Computed values

CoSrO₂Br in Cmcm, No. 63, neutral lithium interstitial (Liᵢ), 30-atom cell by HSE06 hybrid DFT => total magnetization of the cell 11 μB, largest local magnetic moment (spin contribution) 1.749 μB
Ti₂ScCaBa₂O₉ in P3̄m1, No. 164 by rMS-RPBEl => formation energy from the elements -2.89 eV/atom